DFT results

Q: What does DFT (PBE) give for TaNb3As2P2 (Cm, monoclinic)?
A: The shortest distance from As to its first shell of neighbours is 2.614 Å and the longest distance from As to its first shell of neighbours is 2.646 Å.